Simulation summary

Q: What does DFT (r2SCAN) give for the (11-3) surface of Sr3BiO6 (P21/c) (ending in O over 2 O)?
A: The directionally averaged tensile surface stress is 0.8 N/m.

Task: estimate the r²SCAN+rVV10 result for HgCd2S3(100) (Cmc2_1) (terminated by CdS over HgS).
Answer: directionally averaged tensile surface stress 0.3 N/m